Calculated properties

At the B3LYP-D4/C-PCM level, the second transition state in the aqueous cleavage of the Si-C bond of Si(OH)3-CH2SiH3 (a cluster model of SiC or SiCO) by OH⁻ (3 further explicit waters, etchant at 1 mol/L, associative path; at this point: Si-C breaks and H transfer) shows a length of the Si–C bond to the leaving group of 2.839 Å and an imag. freq. (abs. value) of 181 cm^-1.